DFT results

[HSE06 on r²SCAN+rVV10 geometries] 4-layer MoS2 with AbA BcB CaC AcA stacking, stacking sequence read from the bottom up, capital letters denote anions (remark: not checked against measurements): layer-resolved CBM weight (layer 1, numbered bottom to top) = 100 %, layer-resolved CBM weight (layer 2, numbered bottom to top) = 0.00 %, layer-resolved CBM weight (layer 3, numbered bottom to top) = 0.00 %, layer-resolved CBM weight (layer 4, numbered bottom to top) = 0.00 %